{"compound": "orthorhombic MoGaSr₄O₈", "space_group": "Cmmm, #65", "method": "r2SCAN+U shifted to the HSE06 gap", "index of refraction along a at a wavelength of 589 nm": 2.18, "b-axis refractive index at 589 nm": 2.12, "refractive index at 589 nm for light polarized along c": 2.17}
{"compound": "tetragonal HgCuAgSiS₄", "space_group": "I4̄, #82", "method": "r2SCAN", "modulus of elasticity in shear [GPa]": 22.3, "Young's modulus (Y) [GPa]": 60.6, "transverse contraction ratio": 0.36, "ρ [g cm⁻³]": 5.30, "bulk modulus [GPa]": 71.5, "universal anisotropy": 0.67}
{"compound": "rhombohedral SrB₂S₄", "space_group": "R3̄, #148", "method": "r2SCAN", "m_h (∥ ab) [m₀]": 4.2, "c-axis hole effective mass [m₀]": 2.5}
{"compound": "Mo3Rh5", "space_group": "Amm2", "method": "r2SCAN", "resistivity–mean free path product along the worst axis [×10⁻¹⁶ Ω m²]": 14.3}
{"compound": "orthorhombic RbBe₄B₃O₉", "space_group": "Pnma, #62", "method": "r2SCAN", "stiffness matrix element C11 [GPa]": 153, "stiffness matrix element C12 [GPa]": 74.0, "stiffness matrix element C13 [GPa]": 39.5, "stiffness matrix element C22 [GPa]": 191, "stiffness matrix element C23 [GPa]": 43.1, "stiffness matrix element C33 [GPa]": 51.5}
{"compound": "orthorhombic Y₃Ca₃Ge₄", "space_group": "Amm2, #38", "method": "r2SCAN", "volume-specific absorption cross-section σ_abs/V of a small sphere in H₂O (400–700 nm) [μm²/μm³]": 14, "volume-specific absorption cross-section σ_abs/V of a small sphere in H₂O (700–1350 nm) [μm²/μm³]": 4.5}
{"compound": "L21 InCu₂La", "method": "r2SCAN", "La 5d electron count per atom (filled states)": 2.7, "occupied La 5d band center relative to the Fermi level [eV]": -2.13, "La 4f electron count per atom (filled states)": 0.2, "occupied La 4f band center relative to the Fermi level [eV]": -1.83, "Cu 3d electron count per atom (filled states)": 9.7, "occupied Cu 3d band center relative to the Fermi level [eV]": -2.75}
{"compound": "cubic Ca₁₆Si₁₇N₃₄", "space_group": "F4̄3m, #216", "method": "r2SCAN", "volume [Å^3/atom]": 13}
{"compound": "NiInSe2", "space_group": "Cc", "method": "r2SCAN", "principal component of the electric field gradient at the nickel site [×10²¹ V/m²]": 13.7, "electric field gradient asymmetry η at the nickel nucleus": 0.27, "abs(C_Q) for Ni [MHz]": 53.5, "highest Ni NQR frequency [MHz]": 27.1, "principal component of the electric field gradient at the indium site [×10²¹ V/m²]": 1.49, "electric field gradient asymmetry η at the indium nucleus": 0.92}
{"compound": "Tl2Cr2TaSe6", "space_group": "C2/m", "method": "r2SCAN+rVV10", "magnetic moment [μB/atom]": 0.6}
{"compound": "monoclinic CrB₂O₄", "space_group": "C2/c, #15", "method": "r2SCAN+U", "remark": "elastically unstable", "stiffness matrix element C11 [GPa]": 337, "stiffness matrix element C12 [GPa]": 90.0, "stiffness matrix element C13 [GPa]": 86.0, "stiffness matrix element C22 [GPa]": 233, "stiffness matrix element C23 [GPa]": 126, "stiffness matrix element C33 [GPa]": 356}
{"compound": "tetragonal RuCr₃", "space_group": "P4/mmm, #123", "method": "r2SCAN", "CIELAB lightness L*": 81, "colour parameter a*": 0.00, "CIELAB b* (+ yellow, − blue)": -2, "CIELAB chroma C*": 2}
{"compound": "C14 Laves phase Re₂Ho", "method": "r2SCAN", "remark": "metallic, and in good metals electrons carry most of the heat", "Pugh's ratio B/G": 3.89, "longitudinal wave speed c_L [km/s]": 4.26, "S-wave velocity V_S [km/s]": 1.87, "Debye sound velocity v_D [km/s]": 2.11, "Debye temp. [K]": 238, "minimum lattice thermal conductivity [W/mK]": 0.64}
{"compound": "monoclinic K₂BrF₈", "space_group": "C2/m, #12", "method": "r2SCAN", "electron DOS mass m_de [m₀]": 22, "conduction band effective density of states N_c at 300 K [cm^-3]": 2.6e+21, "energy offset of the next same-spin conduction band [eV]": 1.69, "energy distance to the bottom of the conduction band of opposite spin [eV]": 1.69, "valence-band density-of-states effective mass [m₀]": 24, "effective density of states in the valence band at 300 K [cm^-3]": 3e+21}
{"compound": "orthorhombic RbCl₃", "space_group": "Pnma, #62", "method": "r2SCAN+rVV10", "band gap pressure coefficient [meV/GPa]": -14.6, "theoretical ∂E_g/∂(ln V) [eV]": 0.22, "theoretical volume deformation potential of the minimum direct band gap [eV]": 0.02, "bulk modulus [GPa]": 15.3}
{"compound": "orthorhombic SnInAg₂Sr", "space_group": "Imm2, #44", "method": "r2SCAN", "reflectance at 450 nm [%]": 60, "reflectance at 550 nm [%]": 58, "reflectance at 633 nm [%]": 47, "reflectance at 650 nm [%]": 46}